DFT results

Calculations on the aqueous oxidation of the Ge-Ge bond of GeH2(GeH3)-GeH3 (a cluster model of germanium) by H2O2 with HCl (3 further explicit waters, etchant at 1 mol/L, its parts already together, one-step oxidation) with r2SCAN-D4/SMD//B3LYP-D4 (remark: this method missed its lab check) yield a G_rel of the reactant complex (RC) at 25 °C, with the infinitely separated reactants set to zero of 29.4 kJ mol⁻¹, a Gibbs energy of the transition state relative to the separated reactants (2 Ge-O bonds form, Ge-Ge breaks, O-O breaks and H transfer, 25 °C) of 102.6 kJ/mol and a relative free energy of the product complex (PC) at 25 °C, with the sum of the isolated reactants set to zero of -330.0 kJ mol⁻¹.
With r2SCAN-D4/SMD//B3LYP-D4, we obtain for aqueous Si–N cleavage of the SiF3-N(SiH3)2 cluster model of SiN_x with water as the reactant and H3PO4 as the promoter (3 further explicit waters, etchant at 1 mol/L, associative path) (remark: this method missed its lab check) a G_rel of the reactant complex (RC) at 25 °C, with the infinitely separated reactants set to zero of 21.4 kJ mol⁻¹, a Gibbs free energy of the first transition state (Si-O bond formation) relative to the separated reactants at 25 °C of 36.5 kJ mol⁻¹, a Gibbs free energy of the first intermediate (adduct) relative to the separated reactants at 25 °C of 13.1 kJ mol⁻¹, a ΔG(separated reactants → adduct Int2) at 25 °C of 24.3 kJ mol⁻¹, a Gibbs free energy of TS3 (H transfer) relative to the separated reactants at 25 °C of 28.2 kJ mol⁻¹ and a Gibbs energy of the third reaction intermediate (adduct) minus the summed Gibbs energies of the individual reactants at 25 °C of 8.0 kJ mol⁻¹.
With ωB97M-V/SMD//B3LYP-D4, we obtain for the aqueous oxidation of the Si-Ge bond of SiH(GeH3)(OH)-GeH3 (a cluster model of SiGe) by H2O2 (3 further explicit waters, etchant at 1 mol/L, multistep oxidation) (remark: this method missed its lab check) a G_rel of the reactant complex (RC) at 25 °C, with the infinitely separated reactants set to zero of 24.7 kJ mol⁻¹, a Gibbs free energy of the first intermediate (adduct) relative to the separated reactants at 25 °C of 77.5 kJ mol⁻¹, a ΔG(separated reactants → adduct Int2) at 25 °C of 35.6 kJ mol⁻¹, a Gibbs energy of the third transition state relative to the separated reactants (Ge-O forms, Si-Ge breaks, O-O breaks and H transfer, 25 °C) of 91.5 kJ/mol and a relative free energy of the product complex (PC) at 25 °C, with the sum of the isolated reactants set to zero of -437.1 kJ mol⁻¹.
Calculations on the aqueous cleavage of the Si-H bond of Si(OH)3-H by HF (3 further explicit waters, etchant at 1 mol/L, associative path) with ωB97M-V/C-PCM//B3LYP-D4 (remark: this method missed its lab check) yield a G_rel of the reactant complex (RC) at 25 °C, with the infinitely separated reactants set to zero of 16.7 kJ mol⁻¹, a ΔG‡(TS1) relative to separated reactants (Si–F formation + 2 H transfers, 25 °C) of 61.9 kJ mol⁻¹, a Gibbs free energy change for forming the intermediate adduct from the separated reactants at 25 °C of 54.4 kJ mol⁻¹, a ΔG(TS2, Si–H cleavage + H transfer) vs. separated reactants at 25 °C of 77.9 kJ mol⁻¹ and a relative free energy of the product complex (PC) at 25 °C, with the sum of the isolated reactants set to zero of -95.5 kJ mol⁻¹.
Calculations on F⁻-induced Si–N bond scission in the SiCN model cluster Si(CH3)3-NHSiH3 in water (3 further explicit waters, etchant at 1 mol/L, direct path with no adduct) with PBE0-D3(BJ)/SMD//B3LYP-D4 (remark: this method missed its lab check) yield a G_rel of the reactant complex (RC) at 25 °C, with the infinitely separated reactants set to zero of 31.1 kJ mol⁻¹, a free energy of activation (ΔG‡) measured from the separate reactants for Si-N bond rupture accompanied by Si-F bond formation and hydrogen transfer at 25 °C of 105.8 kJ mol⁻¹ and a relative free energy of the product complex (PC) at 25 °C, with the sum of the isolated reactants set to zero of 63.2 kJ mol⁻¹.
With LC-ωPBE-D3(BJ)/SMD//B3LYP-D4, we obtain for silicon–carbon bond cleavage by H3PO4 under aqueous conditions for SiC or SiCO modeled as the cluster Si(OH)3-CH2SiH3 (3 further explicit waters, etchant at 1 mol/L, dissociative path) (remark: this method missed its lab check) a G_rel of the reactant complex (RC) at 25 °C, with the infinitely separated reactants set to zero of 26.2 kJ mol⁻¹, an IM1 Gibbs energy minus the sum of the isolated reactant Gibbs energies (bond unbroken, T = 25 °C) of 148.3 kJ mol⁻¹, a Gibbs energy of the second reaction intermediate referenced to the infinitely separated reactants (after bond scission, with no group in its place, 25 °C) of 132.3 kJ mol⁻¹, a Gibbs energy of the third intermediate relative to the separated reactants (with the bond broken and nothing in its place, 25 °C) of 129.6 kJ/mol, a Gibbs free energy of TS4 (Si–O bond formation) relative to the separated reactants at 25 °C of 139.8 kJ mol⁻¹ and a relative free energy of the product complex (PC) at 25 °C, with the sum of the isolated reactants set to zero of -57.2 kJ mol⁻¹.
With LC-ωPBE-D3(BJ)/SMD//B3LYP-D4, we obtain for the aqueous cleavage of the Si-Si bond of Si(OSiH3)(SiH3)(OH)-SiH3 (a cluster model of silicon with oxygen) by F⁻ (3 further explicit waters, etchant at 1 mol/L, associative path) (remark: this method missed its lab check) a G_rel of the reactant complex (RC) at 25 °C, with the infinitely separated reactants set to zero of 22.1 kJ mol⁻¹, a Gibbs free energy of the first transition state (Si-F bond formation) relative to the separated reactants at 25 °C of 55.4 kJ mol⁻¹, a Gibbs free energy change for forming the intermediate adduct from the separated reactants at 25 °C of 34.0 kJ mol⁻¹, a relative Gibbs free energy of transition state 2 at 25 °C (Si–Si bond cleavage and H transfer, separated reactants taken as zero) of 64.8 kJ mol⁻¹ and a relative free energy of the product complex (PC) at 25 °C, with the sum of the isolated reactants set to zero of -67.6 kJ mol⁻¹.
Calculations on F⁻-induced Si–O bond scission in the SiO2 model cluster Si(OSiH3)3-OSiH3 in water (3 further explicit waters, etchant at 1 mol/L, associative path) with LC-ωPBE-D3(BJ)/SMD//B3LYP-D4 (remark: this method missed its lab check) yield a G_rel of the reactant complex (RC) at 25 °C, with the infinitely separated reactants set to zero of 48.8 kJ mol⁻¹, a Gibbs free energy change for forming the intermediate adduct from the separated reactants at 25 °C of 37.6 kJ mol⁻¹, a G_rel(TS2) at 25 °C (Si–O bond rupture, isolated reactants = 0) of 89.7 kJ mol⁻¹ and a relative free energy of the product complex (PC) at 25 °C, with the sum of the isolated reactants set to zero of 46.6 kJ mol⁻¹.